First-principles data

When MgZn2O3 (Imm2) is calculated with rigid-ion Morse (force field), the atomic volume is 11.8 Å^3/atom.
We ran PBEsol on B4 MgO(11-20) (16.5 Å film) and found that its valence band maximum below the vacuum level is 5.70 eV. Measurements on MgO (Fm-3m) find an ionisation energy of 6.7 eV (MIES).
We ran PBEsol on Zr4SiN3 (P2/m) and found that its DOS within ~0.4 eV of EF is 0.400 states/eV per atom.
When a neutral cobalt-on-niobium antisite defect in cubic Co4NbTi (No. 216) (24-atom cell) is calculated with PBEsol, the average nearest-neighbor outward relaxation at the defect site is -0.053 Å and the largest displacement magnitude among host-lattice atoms is 0.227 Å.
We ran WC on rhombohedral ZnCdSeTe(11-20) (No. 160) (6.6 Å film) and found that its surface energy per unit area is 0.41 J/m^2.
We ran optB86b-vdW on a 2D form of CoI2 and found that its calculated VBM–CBM gap is 0.00 eV.
When monoclinic InSc5N6(010) (No. 12) (4.8 Å film) is calculated with PBE, the surface energy per unit area is 2.95 J/m^2.
We ran PBEsol on Mn substituting for Fe (site 1 of 2) in Fe2NiB3 (Cmcm) (12.5% Mn) and found that its DOS within ~0.4 eV of EF is 0.601 states/eV per atom, its spin polarisation of the electronic states near the Fermi level is -27.71 %, its net spin magnetization integrated over the cell is 8.556 μB and its largest local magnetic moment (spin contribution) is 1.312 μB.
When Ge5SSe2Te2 (Cm) is calculated with optB88-vdW, the calculated VBM–CBM gap is 0.35 eV.
When Al4N3P (P3m1) is calculated with PBE+D3, the DOS within ~0.4 eV of EF is 0.070 states/eV per atom.
When substitutional nitrogen on the sulfur site in monoclinic SnNbS2Se2 (No. 10) (1 in 8) is calculated with PBE+D3(BJ), the length of lattice vector a is 5.830 Å, the lattice parameter b is 3.553 Å, the length of lattice vector c is 6.478 Å, the average bond length at the dopant site (3 nearest neighbors) is 2.105 Å and the ΔV_atom/V_atom is -0.926 %.
We ran LDA on trigonal ordered AlAs0.5P0.5(11-20) (No. 156) (7.9 Å film) (remark: doubtful: it includes the strain energy of another functional's geometry) and found that its surface energy per unit area is 0.89 J/m^2.
When orthorhombic IrTiSi2(100) (No. 31) (5.9 Å film) is calculated with PBEsol, the avg. NN distance rNN is 2.452 Å, the slab thickness d between the centres of the outermost atoms is 4.179 Å and the smallest interatomic separation is 2.337 Å.
When monoclinic ordered Mg0.6Zn0.4O (No. 12) is calculated with PBE, the min. optical phonon freq. at Γ (imag. as negative) is 120.6 cm⁻¹.
We ran PBE on substitutional antimony on the silicon site in monoclinic ordered Pt2Ge0.5Si0.5 (No. 12) (1 in 4) and found that its substitutional energy is 1.74 eV.
We ran PBE on a neutral nitrogen monovacancy (site 2 of 2) in orthorhombic ZrHf2CN2 (No. 44) (30-atom cell) and found that its DOS within ~0.4 eV of EF is 0.267 states/eV per atom.
When monoclinic BiSb3Te6 (No. 8) is calculated with SCAN (remark: doubtful: the average over energy may be far from the value at the Fermi level itself, and can even change the other way), the DOS within ~0.4 eV of EF is 0.084 states/eV per atom.
When tetragonal Al3Cu(110) (No. 123) (3.9 Å film) is calculated with PBE, the WF is 4.43 eV.
When a slab cut parallel to the (10-10) plane of SnAu (about 8 Å thick, with Ag for the outermost Sn) is calculated with PBEsol, the DOS within ~0.2 eV of EF is 0.414 states/eV per atom.
When monoclinic Mg2Cs2Br2ClI3 (No. 6) is calculated with PBEsol, the electron effective mass m* is 0.29 m0.
When substitutional antimony on the tellurium site (next to 4 Cd) in trigonal Cd2MgTe3 (No. 156) (1 in 12) is calculated with PBE (remark: doubtful: the moment doesn't fit the electron count, so bands are partly filled on this k-mesh), the calculated largest spacing between adjacent energy levels near the Fermi level is 0.723 eV and the calculated occupied-unoccupied gap is 0.000 eV.
We ran LDA on a slab cut parallel to the (0001) plane of Cu2Co (about 13 Å thick ({111} on the underlying cubic axes), with Ag for the outermost Cu) and found that its DOS within ~0.2 eV of EF is 0.907 states/eV per atom, its spin polarisation of the electronic states near the Fermi level is -63.63 % and its largest local magnetic moment (spin contribution) is 1.615 μB.
We ran SevenNet-0 (machine-learned potential) on substitutional antimony on the silicon site in zincblende Si0.5Ge0.5 (No. 216) (1 in 16) and found that its substitutional energy is 0.32 eV.
When the (010) surface of SrGa2Al2 (Imm2) (4.5 Å film) is calculated with PBEsol, the WF is 3.86 eV.
We ran rev-vdW-DF2 on a 2D form of α-SnSe (1 layer) and found that its mh* (harmonic average over directions) is 0.125 m0.
When α-Bi2SeO5 (Aem2) is calculated with HSE06@PBE, the calculated largest spacing between adjacent energy levels near the Fermi level is 3.903 eV and the calculated occupied-unoccupied gap is 3.903 eV.
We ran PBE on gamma-CuTi(110) (No. 129) (6.6 Å film) and found that its DOS within ~0.2 eV of EF is 0.998 states/eV per atom.
We ran r2SCAN on a neutral magnesium monovacancy in tetragonal MgNaAs (No. 129) (48-atom cell) and found that its average nearest-neighbor outward relaxation at the defect site is 0.111 Å and its largest displacement magnitude among host-lattice atoms is 0.236 Å.
When orthorhombic VTiO4(100) (No. 31) (7.3 Å film) is calculated with MACE-MPA-0 (machine-learned potential), the surface energy per unit area is 1.23 J/m^2.
When rhombohedral AlLiPI (No. 160) is calculated with r2SCAN (remark: doubtful), the DOS within ~0.2 eV of EF is 0.060 states/eV per atom.
We ran PBE+D4 on chalcopyrite-type CuPN2 and found that its calculated VBM–CBM gap is 1.83 eV.
We ran optB88-vdW on monoclinic Ni4Fe(100) (No. 12) (3.6 Å film) (remark: doubtful: it includes the strain energy of another functional's geometry) and found that its surface energy per unit area is 2.73 J/m^2.